MnAl3 (P-3m1); r2SCAN (remark: the magnetic order is undecided); magnetic moment per atom 0.07 μ_B/atom